Simulation summary

Formula  Symmetry  Case  Functional  V/N [A^3/atom]
Si₆Zr  Cmcm, orthorhombic  -  r2SCAN  18.8
NOP  Pnma, orthorhombic  -  r2SCAN  8.8
InLa₂Ni₂  Pbam, orthorhombic  -  r2SCAN  22.9
CdFe2Mo2O10  P21/c  -  r²SCAN+U  12.9
Sc₂SiTe₅  P-1, triclinic  -  r²SCAN+rVV10  30.4
Ag2GaAlO4  Pnnm  -  r2SCAN  11.5
NiIr5  Pmmn  -  r2SCAN  13.7
Mg₄O₅Sr  R-3m, rhombohedral  -  r2SCAN  10.8
FeNTi₂  P4/nmm, tetragonal  -  r2SCAN  11.4
Cu₃O₅Zr  P6₃/mmc, hexagonal  -  r2SCAN  12.7
Co₃N₅W  P31m, trigonal  -  r2SCAN  9.8
Au₃Sb₄  P2/m, monoclinic  nonmagnetic calculation  r²SCAN+rVV10  25.1
Cu₂PtTi  P4₂/mnm, tetragonal  -  r2SCAN  13.5
Au₂Ga₉Y₃  Immm, orthorhombic  -  r2SCAN  18.8
Ta4C3  Cmmm  no spin  r2SCAN  12.3
Ag₂As₄Fe₃Hf  Pm, monoclinic  -  r²SCAN+rVV10  16.6
Be₂Co  P6/mmm, hexagonal  nonmagnetic calculation  r2SCAN  8.3
Cr₂Ir₃Ti  P2/c, monoclinic  -  r2SCAN  14.1
Ni₂Pd₂Pt  R-3m, rhombohedral  -  r2SCAN  13.7
CSrTi  P4/nmm, tetragonal  -  r2SCAN  26.2
AlBiSc₂Te₅  P2₁/m, monoclinic  nonmagnetic calculation  r²SCAN+rVV10  32.8
double perovskite AlH₆K₂Na  -  -  r2SCAN  13.0
InPt₂Sb  Pmn2₁, orthorhombic  -  r²SCAN+rVV10  19.3
Cl₄OV₂  P-1, triclinic  -  r²SCAN+U+rVV10  22.4